DFT results

aqueous cleavage of the Si-H bond in SiH2(NH2)-H (cluster model of H-rich nitride or polysilazane) by OH⁻, microsolvated by 3 extra waters, 1 mol/L etchant, associative route | r2SCAN-D4/SMD//B3LYP-D4 (remark: this method missed its lab check) | largest free energy barrier at 25 °C measured from the reactants or any preceding minimum 40.7 kJ/mol | log10 of the reaction rate per bond in 1/s from the Eyring equation at 25 °C with 1 M etchant 5.7
C2H5/Ru(0001) precovered with p-cymene at a density of 0.6 nm⁻², 1.59 nm² cell, cymene: p-cymene | RPBE//rev-vdW-DF2 (remark: the same calculation in rev-vdW-DF2 missed its lab check on clean surfaces) | E_f (vs. CH4(g), H2(g)) 1.75 eV
amorphous InZnO_x (In/Zn = 2/1), Zn atom (bonded to 3 O and 1 H; to 4 O without the defect; 1.75 Å from the defect) at two interstitial H from a split H2 (charge 0; as one H on metal and a hydroxyl; the metals nearest to either H are Zn at 1.6 Å, Zn at 1.7 Å, In at 2.6 Å, Zn at 2.6 Å and In at 2.6 Å) | DFT-r2SCAN (remark: not checked against measurements; a learned potential made the glass; with the core hole its sign may differ) | Zn 1s binding energy shift in the initial-state approximation, relative to the Zn mean in the pristine film -0.01 eV | initial-state zinc 1s core-electron binding energy minus that of the same atom without the defect -0.02 eV
non-crystalline GeS2, one H2O molecule | r2SCAN+rVV10 (remark: not checked against measurements; a learned potential made the glass) | dissolution energy at the most favourable site (referenced to the free gas, negative for binding, 5-cell median) -0.67 eV | dissolution energy at the most favorable site including zero-point energy (referenced to the free gas, negative for binding, median across 5 cells) -0.59 eV
4H-carborundum, (Cl_{C} + As_{Si}) complex, 4H polytype, charge -1, spin 1/2, on the hexagonal site of C and the hexagonal site of Si, about C1 symmetry, nucleus: Si with 3 C at 1.83 to 1.84 Å and 1 Cl at 2.40 Å, with the most spin | r2SCAN on HSE06 geometries (remark: the isotropic part lacks core polarization) | ²⁹Si Fermi contact term -99.1 MHz | ²⁹Si dipolar hyperfine coupling T (A∥ = a_iso + 2T) -37.8 MHz
ordered Hf0.5Zr0.5O2 [#7], (H_{i} + V_{O}) complex, 2Hf+2Zr-coordinated O site (mean 2.19 Å), net spin polarization 1 μB in the 0 charge state and 0 μB in the -1 charge state, 0 state taken in its metastable configuration | HISS + one-dimensional multiphonon theory with HSE06 coupling (remark: one charge is never the lowest (negative U); one vibration describes it poorly; near or past the s-wave limit, so it only shows fast capture; such values missed their lab check badly, and real capture can be far faster) | direct multiphonon electron capture cross-section at 300 K, charge state 0 9.3e-14 cm²
tetragonal (P42/nmc) HfO2 with La on 6.25% of the cation sites and compensating vacancies on 1.56% of the O sites, clamped to the polar phase's (111) plane at +3% biaxial strain, in its own lowest orientation, one quasi-random Hf30La2O63 cell | r2SCAN+rVV10 (remark: not checked against measurements; the tetragonal cell is distorted, and is tetragonal only on average) | one third of the trace of the optical dielectric tensor 4.63
aqueous-phase rupture of the Si–Ge linkage in SiH(OH)2-GeH3, a cluster mimicking SiGe, by OH⁻ in the presence of N(CH3)4⁺, associative mechanism, 3 additional explicit waters, preformed etchant complex at 1 mol/L | ωB97M-V/SMD//B3LYP-D4 (remark: this method missed its lab check) | Gibbs free energy of the reactant complex relative to the separated reactants at 25 °C -14.9 kJ/mol | ΔG‡(TS1) relative to separated reactants (Si–O formation + 2 H transfers, 25 °C) 29.9 kJ/mol | Gibbs free energy of the first intermediate (adduct) relative to the separated reactants at 25 °C -4.3 kJ/mol | relative Gibbs energy ΔG of INT2 (bond cleaved, incoming group bound to the central atom, 25 °C, separated reactants as zero) -56.5 kJ/mol | Gibbs free energy of TS3 (H transfer) relative to the separated reactants at 25 °C -37.2 kJ/mol | G_rel of the product complex (25 °C, reference: infinitely separated reactants) -113.9 kJ/mol
hafnon (hafnium(IV) silicate), point defect Cu_{i} | r2SCAN with HSE06 band edges (remark: a lower state may be missing; a charge may not be stable; a further charge may be stable; the carriers may be the host's own) | highest stable defect charge state 3 e
amorphous GaZnO_x (Ga/Zn = 5/1), O atom (bonded to 2 Ga and 1 Zn at 1.83 to 2.05 Å) (the higher in coupling of 2 such), quenched sample no. 4, free of defects | DFT-r2SCAN (remark: such values missed their lab check; a learned potential made the glass) | ¹⁷O quadrupole coupling C_Q (eQV_zz/h) 5.21 MHz | electric field gradient asymmetry parameter 0.60
rearranged form of amorphous Al2O3 with F, one impact of a neutral 15 eV Ar atom, incident along the normal, aimed at a point 0.1 Å from the highest Al atom, on a line that passes 0.84 Å from F 1.3 Å above the top and 0.10 Å from Al at the top, slab at 0 K, depths below the host's highest atom, negative above it | r2SCAN molecular dynamics (remark: one trajectory, not a mean; a learned potential made the glass) | kinetic energy (KE) of the bombarding particle after 1.3 fs 15.02 eV | kinetic energy (KE) of the bombarding particle after 8.9 fs 14.88 eV | kinetic energy (KE) of the bombarding particle after 16.7 fs 13.46 eV | kinetic energy (KE) of the bombarding particle after 23.5 fs 9.09 eV | kinetic energy (KE) of the bombarding particle after 25.5 fs 7.78 eV | kinetic energy (KE) of the bombarding particle after 37.2 fs 4.87 eV
fluorinated rutile GeO2(110) with 5.6 terminal and 5.6 bridging F per nm², etch step *GeF2 + *O + HF(g) + HF(g) → *GeF2-F + *O-H + HF(g) (HF splitting its H-F bond over GeF2 and O, with a second HF as the proton's relay), site Ge initially bonded to O at 1.84, 1.84, 1.86, 1.86 Å and F at 1.92, 1.92 Å, 1.07 nm² cell | HSE06-D3(BJ)//r2SCAN+rVV10 (remark: not checked against measurements; other bonds change too; sensitive to the slab's thickness; the product isn't quite the equation's) | E_rxn (non-interacting products minus non-interacting reactants) 1.30 eV | adsorbed product complex energy with respect to the isolated reactants 1.10 eV | desorption energy E_des of the volatile product 0.20 eV